DFT results

Crystal, Space group, Case, Functional, Remark, Result
ZnO (zinc(II) oxide), -, "N_O defect, charge -1, C3v symmetry, atom: the defect's N, with 4 Zn as neighbours", r2SCAN meta-GGA, -, "on-site force constant (stiffest axis, with all other atoms held) 18.9 eV/Å²; on-site force constant (middle axis, with all other atoms held) 18.8 eV/Å²; on-site force constant (softest axis, with all other atoms held) 17.5 eV/Å²"
"β-Si3N4(0001) (6.0 NH2/nm², 6.0 NH/nm²)", -, "F atom (in F4H2NW; bonded to W; accepting an H bond from N; one of 3 alike) of the adsorbed product of the step N-WF5* + NH3 → N-WF4(NH2)* + HF (earlier: WF6 binds at N-H and loses F as HF), areal coverage of 0.67 per square nanometer", PBEsol ΔSCF on r²SCAN+rVV10 geometries, "its lab check passed, but had no case like this; the product may have lower forms", "core-level F 1s binding energy (from the vacuum level of the adsorbate-free surface, calibrated to one measured line) 688.23 eV"
α-cristobalite SiO2(101) with 4.9 Q³ silanols/nm², -, "Sn atom (bonded to 4 O, and to 2 O of the surface) of intact adsorbed Sn(OMe)4, areal coverage of 0.61 per square nanometer", r²SCAN on r²SCAN+rVV10 geometries, -, "Bader charge of Sn (ground state) 2.50 e; Bader charge of Sn (with the core hole, counting its charge) 2.79 e; adsorbate's gain of Bader electrons with the core hole (which overstates the charge transfer) 0.18"
"fluorinated β-Ga2O3(010), with 11.6 F per nm²", -, "ligand transfer F* + AlCl(CH3)2 → CH3* + AlFCl(CH3), which hands CH3 to a top Ga atom (originally bonded to 3 F and 2 O; already with 1 CH3 in place of as many F), 1.37 nm² cell", transition-state theory on rev-vdW-DF2//r²SCAN+rVV10, "r2SCAN+rVV10 missed its lab check on barriers; a higher saddle may lie on the way; a lower path may exist; the barrier may be largely the molecule's release from another site; the surface is metastable, as it has a lower form", "log10 of the rate of crossing the barrier in s⁻¹ (from the gas at 1 Torr, per free site, 350 °C) -2.7; log10 of the rate constant of crossing the barrier in s⁻¹ (from the adsorbed state, 150 °C) -8.6; log10 of the rate constant of crossing the barrier in s⁻¹ (from the adsorbed state, 250 °C) -4.6; log10 of the rate constant of crossing the barrier in s⁻¹ (from the adsorbed state, 350 °C) -2.0"
"thermal ALD of RuSi on Ru/Si-terminated CsCl-type RuSi(110) from Ru(Me-amd)2(CO)2, then Si2H6", -, "doses: 10 Pa for 2 s then 100 Pa for 10 s, with 5 s purges, Me-amd: N,N'-dimethylacetamidinate", a mean-field microkinetic model on RPBE//rev-vdW-DF2 (worse than guessing on published processes), "this model missed its lab check; growth from the precursor alone may be false; the model has no sink for the precursor's carbon, so any that stays limits growth; no growth of RuSi; that may be false, as this functional puts deposition too far uphill", net Ru growth per cycle (100 °C) 0.00 atoms/nm²; net Si growth per cycle (100 °C) 0.00 atoms/nm²; net Ru growth per cycle (200 °C) 0.00 atoms/nm²; net Si growth per cycle (200 °C) 0.00 atoms/nm²; net Ru growth per cycle (300 °C) 0.00 atoms/nm²; net Si growth per cycle (300 °C) 0.00 atoms/nm²
InGaZnO4 (IGZO), #10, "Zn_Ga-Zn_Ga associate, Ga and Zn arranged in rows, +1 charge state, total spin 3/2, symmetry close to Cs", DD-PBE0 on HSE06 geometries, -, net spin on all the Ga atoms -0.02 electrons; net spin on all the In atoms -0.01 electrons; net spin on all the O atoms 3.00 electrons; net spin on all the Zn atoms 0.04 electrons
"AlMe3 adsorbed on Si(100)-(2×1), with one OH and one H on each dimer, and every OH on the same side of the row", -, "coverage 0.85 per nm², intact", RPA+rSE@PBEsol//r²SCAN+rVV10, "not checked against measurements; counts from the monomer, though the vapour can be largely dimers; at best metastable, as a reacted form is lower in r2SCAN+rVV10", adsorption energy (negative if bound) -1.28 eV
amorphous HfO2 on amorphous SiO2, -, "Ti on Hf's site (charge -4; spin moment 2 μB; at the interface; nearest its centre are Ti at 0.0 Å, O at 2.1 Å and O at 2.2 Å) in a stack", PBEsol on HSE06 geometries, atoms' shifts narrowly missed their lab check; one small model of the interface; includes a wider rearrangement of the stack; atoms move off their sites, "initial-state O 1s binding-energy shift caused by the defect (one atom 2.7 Å from the defect's centre) -1.35 eV; initial-state Hf 4f binding-energy shift caused by the defect (one atom 2.9 Å from the defect's centre) -1.08 eV; initial-state Si 2p binding-energy shift caused by the defect (one atom 2.9 Å from the defect's centre) -1.09 eV; initial-state Hf 4f binding-energy shift caused by the defect (one atom 3.2 Å from the defect's centre) -0.77 eV; initial-state O 1s binding-energy shift caused by the defect (one atom 3.4 Å from the defect's centre) -1.17 eV; initial-state Si 2p binding-energy shift caused by the defect (one atom 3.6 Å from the defect's centre, the lower in value of 2 sorts there) -0.99 eV"
"(La, Al) co-substituted perovskite SrTiO3 (4 La on Sr sites and 4 Al on Ti sites per 8 formula units)", -, "one quasi-random cell, stress-free, space group Cc, pseudocubic axes a ≤ b ≤ c, single domain at 0 K and fixed strain", DFT (PBEsol), the same calculation in r2SCAN+rVV10 missed its lab check; omits the quantum motion that keeps real SrTiO3 non-polar, "permittivity between fields of ±1 MV/cm (along a) 47.1; polarization induced by 1 MV/cm (along a, in the stiffer sense) 4.07 μC/cm²; energy density stored at 1 MV/cm (along a, in the stiffer sense) 2.02 J/cm³; polarization induced by 1 MV/cm (along a, in the softer sense) 4.10 μC/cm²; energy density stored at 1 MV/cm (along a, in the softer sense) 2.04 J/cm³"
ordered Hf0.5Zr0.5O2, #7, "N_i defect, polar orthorhombic, layer-by-layer Hf/Zr ordering on (001), defect charge -2, total spin 1/2, defect point group ≈ C1", r²SCAN on HSE06 geometries, this charge is never the stable one, net spin on all the Hf atoms 0.05 electrons; net spin on all the N atoms 0.63 electrons; net spin on all the O atoms 0.31 electrons; net spin on all the Zr atoms 0.01 electrons
Ru(0001) (clean surface), -, "ordered monolayer of the phosphonic acid C8H19O3P (R-PO(OH)2 → RPO3* + H2, R = octyl), packing density 3.17 molecules/nm², 1 per supercell", r²SCAN+rVV10 on rev-vdW-DF2 geometries, not checked against measurements, "reaction energy per molecule (from the uncoated surface and the gas, negative if favourable) -2.59 eV; work function of the uncoated surface 5.17 eV"
SiH2CH3(ads) on the mixed Sc–Si termination of ScSi(010) (unit cell edges c < a < b), -, -, rev-vdW-DF2, the program warned about an electronic state, shortest bond from adsorbate Si to surface Sc 2.83 Å; shortest bond from adsorbate H to surface Sc 2.08 Å; C-H bond length within the adsorbate 1.10 Å; C-Si bond length within the adsorbate 1.91 Å; longest Si-H bond length within the adsorbate 1.58 Å
isolated neutral Cd–Lu diatomic system, -, lowest electronic state identified, scalar-relativistic r²SCAN, -, energy of the next electron configuration found above the lowest (2.8 Å apart) 0.37 eV
Ge(100)-(2×1) with the dangling bond of each dimer atom saturated by H, -, "band of the symmetric Hf-Cl stretch of Cl bonded to Hf (one mode per cell) at the reacting site after the step Ge-H* + HfCl4 → Ge-HfCl3* + HCl, 1.3 nm² supercell", rev-vdW-DF2, not checked against measurements; the product may have lower forms, "infrared intensity (per cell, field normal to the surface) 13 km/mol"
HfSi (hafnium monosilicide), #62, "(111) slab, outer planes as cut: Hf/Si/Hf/Si at depths of 0.0/0.3/0.4/1.1 Å, axes: 6.9 × 3.8 × 5.2 Å", rev-vdW-DF2, not checked against measurements, surface energy 2.44 J/m²
anatase-phase TiO2 in which germanium replaces 2 of the titanium atoms in 8 formula units, -, "SQS, no configurational averaging, zero stress, space group: C2/m", DD-PBE0 on r²SCAN+rVV10 geometries, not checked against measurements, calculated band gap 3.69 eV
CH3CH2C(ads) → CH3CHC(ads) + H(ads) on Al-terminated θ-phase CuAl2(001), -, -, RPBE//rev-vdW-DF2, not checked against measurements, reaction energy (each species adsorbed separately) 0.71 eV
an adlayer of acac on Al-terminated RuAl(100), -, "1.61 nm² cell, acac: acetylacetonate", rev-vdW-DF2, not checked against measurements; lies above a mixture of thinner and denser layers in rev-vdW-DF2, "mean formation energy per adsorbate (1.2 per nm², against CH4(g), H2O(g) and H2(g)) 2.86 eV; mean formation energy per adsorbate (1.9 per nm², against CH4(g), H2O(g) and H2(g)) 2.84 eV; mean formation energy per adsorbate (4.3 per nm², against CH4(g), H2O(g) and H2(g)) 3.61 eV"
am-HfO2 with a surface OH concentration of 6.7 per nm², -, "N atom (bonded to 3 C; one of 2 alike) of intact adsorbed 1,3-dimethylimidazol-2-ylidene, areal coverage of 0.84 per square nanometer", r²SCAN ΔSCF on r²SCAN+rVV10 geometries, "not checked against measurements; one small patch, and a learned potential made the glass", core-level N 1s binding-energy shift (relative to N bonded to 3 C in gaseous IMe) -0.13 eV; initial-state part of the N 1s shift (relative to N bonded to 3 C in gaseous IMe) 1.01 eV; final-state (screening) part of the N 1s shift (relative to N bonded to 3 C in gaseous IMe) -1.14 eV
wurtzite-structure GaN with 16.7% of its cation sites occupied by Y, -, "(0001) film, -3% biaxial strain, one Ga40Y8N48 SQS, single-domain", r2SCAN meta-GGA, the same calculation in r2SCAN+rVV10 missed its lab check, "piezoelectric constant d33,f of a clamped film (along its normal) 1.84 pm/V"
monoclinic (P21/c) HfO2 with Cr on 18.8% of the cation sites and compensating vacancies on 4.69% of the O sites, -, "stress-free, one quasi-random Hf26Cr6O61 cell", DFT (PBEsol), not checked against measurements, shortest edge of the pseudocubic cell 5.071 Å; middle edge of the pseudocubic cell 5.115 Å; longest edge of the pseudocubic cell 5.243 Å
"bare Ru(0001) vs. amorphous Si3N4 (4.3 nm⁻² NH2, 4.3 nm⁻² NH)", -, "initial uptake of bis(2,4-dimethylpentadienyl)ruthenium after the inhibitor acetylacetone (enol) (100 Pa; a full layer wherever it stays), precursor partial pressure 10 Pa", transition-state theory on rev-vdW-DF2//r²SCAN+rVV10 (no better than guessing on published processes), "this method missed its lab check on sticking probabilities; first steps on ideal surfaces, not a film's selectivity; one patch of a glass that a learned potential made; the slab has a lower form; this approach missed its lab check on selectivity; uptake on Ru(0001) may be too high", log10 of the uptake rate on Ru(0001) over that on Si3N4 (150 °C) 2.2; log10 of the uptake rate on Ru(0001) over that on Si3N4 (250 °C) 0.2; log10 of the uptake rate on Ru(0001) over that on Si3N4 (350 °C) -0.3
gaseous CoCl2(SMe2), -, name: dichloro(dimethyl sulfide)cobalt, r²SCAN-D4//ωB97X-D3(BJ), not checked against measurements, vertical ionization energy 8.48 eV; vertical electron affinity 1.73 eV; adiabatic electron affinity 1.83 eV; anion vertical detachment energy 2.00 eV
MeCpH adsorbed on Ir(111), -, MeCpH: 1-methylcyclopentadiene, rev-vdW-DF2, -, shortest bond from adsorbate C to surface Ir 2.13 Å; longest C-C bond length within the adsorbate 1.53 Å